Q: What does G₀W₀@r2SCAN (with r2SCAN's spin-orbit coupling added) give for orthorhombic strontium tin oxide (Pnma, orthorhombic)?
A: The calculated direct bandgap Eg,dir (G0W0 with SOC) is 4.15 eV and the calculated G0W0+SOC direct–fundamental gap difference is 0.06 eV.

Task: estimate the G₀W₀@r2SCAN result for triclinic AsSe₂S (P1, triclinic).
Answer: calculated G0W0 band gap 2.39 eV

Task: estimate the r2SCAN+rVV10 result for tetragonal MgTiPt₂ (P4/mmm, tetragonal).
Answer: cell volume per atom 15.3 Å³ per atom

Task: estimate the HSE06 result for tetragonal AgCuCdSnSe₄ (I4̄, tetragonal).
Answer: ΔHf -0.46 eV atom⁻¹

Task: estimate the HSE06 result for TiTe7S8O32 (P1).
Answer: cell volume per atom 15.7 Å³ per atom

Task: estimate the r2SCANh result for monoclinic Bi₃Nb₁₂BO₃₆ (Cm, monoclinic).
Answer: cell volume per atom 13.1 Å³ per atom

Q: What does the study of doping limits (r2SCAN, against HSE06's band edges) give for CuCd2AlS4 (Pmn21)?
A: The n-type doping limit below the conduction band minimum is 0.48 eV, the EF − EV at the p-type doping limit is 0.60 eV and the min(n-type doping limit below CBM, p-type doping limit above VBM) is 0.48 eV.

Task: estimate the r2SCAN+rVV10 result for tetragonal NaSrHg (I4/mmm, tetragonal).
Answer: volumetric mass density 5.33 g cm⁻³, E_compound − E_competing phases 43 meV atom⁻¹, atomisation energy per atom 1.62 eV atom⁻¹ and D(EF) 0.44 per eV per atom

Q: What does r2SCAN give for tetragonal Mn₄FeAl₅ (P4/mmm, tetragonal)?
A: The shear modulus is 73 GPa and the modulus of elasticity is 178 GPa.

In the lab, CdTe (P63mc) shows a density of 5.9 g/cm³ (wurtzite, 300 K). In the lab, CdTe (F-43m) shows a cohesive energy of 97 kcal/mol.
Q: What does r2SCAN+rVV10 give for wurtzite CdTe (P63mc)?
A: The volumetric mass density is 5.75 g cm⁻³, the E_compound − E_competing phases is -289 meV atom⁻¹ and the atomisation energy per atom is 2.41 eV atom⁻¹.

Task: estimate the r2SCAN result for orthorhombic Tb₄ZnSi₃ (Pmc2₁, orthorhombic) (NSP calculation).
Answer: volumetric mass density 7.27 g cm⁻³ and D(EF) 0.661 per eV per atom

Task: estimate the r2SCAN+rVV10 result for hexagonal La₃AgSiS₇ (P6₃, hexagonal).
Answer: ΔHf -1.88 eV atom⁻¹